Computed values

LDA predicts that Be-substituted rocksalt MgO (6 Be_Mg per 16-f.u. cell) (one quasi-random cell, stress-free, space group P1, pseudocubic axes a ≤ b ≤ c) (remark: not checked against measurements; the rock-salt cell is probably only metastable; the rock-salt cell is far from its ideal form; includes local shifts around the defects) has an average polar displacement of Mg along a of 0.000 Å, an average Mg polar off-centering along b of 0.060 Å, a mean polar off-centring of magnesium along the c axis of 0.055 Å and a P_ion (formal charges) of 17.6 μC/cm2.